| Formula | Space group | Case | Functional | Remark | Configurational energy (C2/m ordering taken as zero) [meV/atom] |
|---|---|---|---|---|---|
| Li2TaO3 | C2/c | - | HSE06 | doubtful: it includes the strain energy of another functional's geometry | 69.55 |
| Ag2Sb2MnSe6 | C2 | C2 order with 44% unlike pairs | HSE06 | doubtful: it includes the strain energy of another functional's geometry | 15.21 |
| RuTeCl | P1 | - | PET-MAD-S 1.6 (machine-learned potential) | doubtful: it includes the strain energy of another functional's geometry | -18.44 |
| WOBr2I2 | P-1 | P-1 order with 57% unlike pairs | r²SCAN+rVV10 | - | 6.481 |
| ordered Sn0.25Ge0.75P | R-3m | - | vdW-DF2 | doubtful: it includes the strain energy of another functional's geometry | 5.015 |
| ordered Sr0.5Ca0.5Se2 | P4/mmm | - | RPA@r²SCAN | doubtful: it includes the strain energy of another functional's geometry | 28.03 |
| WSeTe | P-1 | P-1 order | LDA | doubtful: it includes the strain energy of another functional's geometry | 42.22 |
| TaNb2MoC4 | P1 | chemically ordered, Cm | HSE06 | doubtful: it includes the strain energy of another functional's geometry | -5.542 |
| PbSnTe2 | P2/m | - | PET-OMAD-S (machine-learned potential) | - | 2.842 |
| HfTa2AlC4 | P1 | P1 ordering, 50% unlike pairs | rMS-RPBEl | doubtful: it includes the strain energy of another functional's geometry | -1.758 |
| ScICl | P1 | chemically ordered, P1 | MACE-MPA-0 (machine-learned potential) | doubtful: it includes the strain energy of another functional's geometry | -4.144 |
| Ba2OHI | P-1 | P-1 ordering, 57% unlike pairs | LDA | doubtful: it includes the strain energy of another functional's geometry | 4.734 |